Calculated properties

Li2TiO3 (space group Cmmm), on the lattice of Li2ZrO3
functional: HSE06 hybrid DFT
average distance from each atom to its closest neighbor: 2.062 angstrom
mean Ti-site bond distance (CN = 6): 2.051 angstrom

MgVO<sub>2</sub> (space group C2/m), +2% axial strain along [100] at fixed cross-section
functional: HSE06 hybrid DFT
average distance from each atom to its closest neighbor: 2.119 angstrom
minimum distance from Mg to its nearest neighbors: 2.103 angstrom
longest Mg bond length in the first coordination shell: 2.109 angstrom

Y<sub>2</sub>MgAl (space group P4/mmm), lattice parameters set to Y<sub>2</sub>ZnAl values
functional: r2SCAN meta-GGA
average distance from each atom to its closest neighbor: 3.083 angstrom
mean Mg-site bond distance (CN = 8): 3.151 angstrom

Sr<sub>3</sub>In<sub>2</sub>O<sub>5</sub>Se (space group P4/mmm), lattice parameters set to Ba<sub>3</sub>In<sub>2</sub>O<sub>5</sub>Se values
functional: HSE06 hybrid DFT
average distance from each atom to its closest neighbor: 2.413 angstrom
mean radius of the first coordination shell around the strontium site: 2.918 angstrom

MnP-type PtSi, [010]–[100] shear strain: +6.75%
functional: r2SCAN meta-GGA
average distance from each atom to its closest neighbor: 2.413 angstrom
minimum distance from Si to its nearest neighbors: 2.413 angstrom
longest Si bond length in the first coordination shell: 2.888 angstrom

MoNi (space group Pmma), lattice parameters set to MoPt values
functional: r2SCAN meta-GGA
average distance from each atom to its closest neighbor: 2.716 angstrom
mean Ni-site bond distance (CN = 12): 2.770 angstrom

MoNi<sub>3</sub> (space group I4/mmm), lattice parameters set to MoPt<sub>3</sub> values
functional: DFT (PBEsol)
average distance from each atom to its closest neighbor: 2.732 angstrom
mean Ni-site bond distance (CN = 12): 2.764 angstrom

V<sub>2</sub>MoRu (space group Fm-3m), lattice parameters set to Nb<sub>2</sub>MoRu values
functional: r2SCAN meta-GGA
average distance from each atom to its closest neighbor: 2.761 angstrom
mean V-site bond distance (CN = 8): 2.761 angstrom

K<sub>2</sub>HfTeO<sub>6</sub> (space group Fm-3m), +2.4% axial strain along [001] at fixed cross-section
functional: r2SCAN meta-GGA
average distance from each atom to its closest neighbor: 2.131 angstrom
minimum distance from O to its nearest neighbors: 1.929 angstrom
longest O bond length in the first coordination shell: 2.140 angstrom

TiSi2C3 (space group I-4m2), +1.5% uniaxial strain along [001], other dimensions held
functional: r2SCAN meta-GGA
average distance from each atom to its closest neighbor: 1.927 angstrom
minimum distance from Ti to its nearest neighbors: 2.034 angstrom
longest Ti bond length in the first coordination shell: 2.034 angstrom

GeSn<sub>3</sub>O<sub>8</sub> (space group Pmmm), lattice parameters set to HfSn<sub>3</sub>O<sub>8</sub> values
functional: r2SCAN meta-GGA
average distance from each atom to its closest neighbor: 2.043 angstrom
mean Ge-site bond distance (CN = 6): 2.010 angstrom

CuHf<sub>2</sub>As<sub>3</sub> (space group P-4m2), lattice parameters set to CuHf<sub>2</sub>Sb<sub>3</sub> values
functional: r2SCAN meta-GGA
average distance from each atom to its closest neighbor: 2.828 angstrom
mean radius of the first coordination shell around the arsenic site: 2.907 angstrom

rhombohedral BaTiO<sub>3</sub> (space group R3m), +1.5% axial strain along [11-20] at fixed cross-section
functional: r2SCAN meta-GGA
average distance from each atom to its closest neighbor: 2.060 angstrom
minimum distance from Ti to its nearest neighbors: 1.879 angstrom
longest Ti bond length in the first coordination shell: 2.180 angstrom

CsKCd<sub>2</sub>SPo<sub>2</sub> (space group Cm), (001) biaxial strain, ε<sub>∥</sub> = +3.6%, ε<sub>⊥</sub> = 0
functional: HSE06 hybrid DFT
average distance from each atom to its closest neighbor: 2.901 angstrom
minimum distance from S to its nearest neighbors: 2.535 angstrom
longest S bond length in the first coordination shell: 2.549 angstrom

Mg<sub>3</sub>Zn<sub>4</sub>S<sub>5</sub>Se<sub>2</sub> (space group R3m), [0001]–[11-20] shear strain: +1.2%
functional: HSE06 hybrid DFT
average distance from each atom to its closest neighbor: 2.399 angstrom
minimum distance from Mg to its nearest neighbors: 2.428 angstrom
longest Mg bond length in the first coordination shell: 2.569 angstrom

MgCdSe<sub>2</sub> (space group P-4m2), (100) biaxial strain, ε<sub>∥</sub> = +1.5%, ε<sub>⊥</sub> = 0
functional: r2SCAN meta-GGA
average distance from each atom to its closest neighbor: 2.630 angstrom
minimum distance from Mg to its nearest neighbors: 2.600 angstrom
longest Mg bond length in the first coordination shell: 2.616 angstrom

CrCo2In (space group Fm-3m), on the lattice of TiCo2In
functional: r2SCAN meta-GGA
average distance from each atom to its closest neighbor: 2.620 angstrom
mean Cr-site bond distance (CN = 8): 2.620 angstrom

CaRhGeSi<sub>2</sub> (space group I4mm), lattice parameters set to SrRhGeSi<sub>2</sub> values
functional: r2SCAN meta-GGA
average distance from each atom to its closest neighbor: 2.550 angstrom
mean Ca-site bond distance (CN = 17): 3.324 angstrom

Ruddlesden-Popper Ba<sub>2</sub>ZrO<sub>4</sub>, [110]–[001] shear strain: +4.5%
functional: HSE06 hybrid DFT
average distance from each atom to its closest neighbor: 2.250 angstrom
longest Ba bond length in the first coordination shell: 3.017 angstrom

SnHf<sub>2</sub>SiO<sub>8</sub> (space group Immm), lattice parameters set to SnGe<sub>2</sub>SiO<sub>8</sub> values
functional: r2SCAN meta-GGA
average distance from each atom to its closest neighbor: 1.818 angstrom
mean Hf-site bond distance (CN = 6): 1.979 angstrom

HfTaN (space group P3m1), lattice parameters set to HfZrN values
functional: r2SCAN meta-GGA
average distance from each atom to its closest neighbor: 2.281 angstrom
mean Ta-site bond distance (CN = 3): 2.272 angstrom

Heusler NbCo<sub>2</sub>Al (space group Fm-3m), [001]–[110] shear strain: +1.5%
functional: r2SCAN meta-GGA
average distance from each atom to its closest neighbor: 2.551 angstrom
minimum distance from Al to its nearest neighbors: 2.549 angstrom
longest Al bond length in the first coordination shell: 2.591 angstrom

CoPt<sub>3</sub> (space group Pm-3m), [110]–[001] shear strain: +3.6%
functional: r2SCAN meta-GGA
average distance from each atom to its closest neighbor: 2.702 angstrom
minimum distance from Pt to its nearest neighbors: 2.702 angstrom
longest Pt bond length in the first coordination shell: 2.772 angstrom

orthorhombic WP<sub>2</sub>, (001) biaxial strain, ε<sub>∥</sub> = +2%, ε<sub>⊥</sub> = 0
functional: r2SCAN meta-GGA
average distance from each atom to its closest neighbor: 2.291 angstrom
minimum distance from P to its nearest neighbors: 2.177 angstrom
longest P bond length in the first coordination shell: 2.177 angstrom